DFT results

compound & symmetry & system & lab value & theory & result \\
\hline
Sr2SnSe5 & P21212 & on the r2SCAN+rVV10 structure & - & PBEsol-1/2 & calculated minimum direct band gap 1.54 eV \\
Mn5Si3-type Ti$_5$Si$_3$ & - & - & a = 7.47 Å (hP16) & rVV10 & a-axis length 7.477 Å; c 5.134 Å \\